| formula | symmetry | case | method | result |
|---|---|---|---|---|
| tetragonal WPd5Cu4 | P4/mmm | neutral vacancy on the W sublattice, 40-atom host supercell | r2SCAN meta-GGA | mean outward NN displacement Δr around the defect -0.060 Å; greatest distance moved by any host atom 0.109 Å |
| MgPt2 | I41/amd | - | r2SCAN meta-GGA | lattice parameter a 3.911 Å; unit cell dimension c 24.10 Å |
| hexagonal Ta4GaGeC2(11-20) surface | P-6m2 | thickness t = 6.3 Å | DFT (PBEsol) | density of states within about 0.2 eV of the Fermi energy 0.574 states/eV per atom |
| tetragonal MgSc2Sn2 | P4/mbm | - | DFT (PBEsol) | cell volume per atom 22.7 Å^3/atom |